DFT results

monoclinic Bi₂NiF₈ (No. 12) / rVV10 (remark: not the ground state) / lowest ω_opt(Γ) (< 0 if imaginary) 60.20 cm-1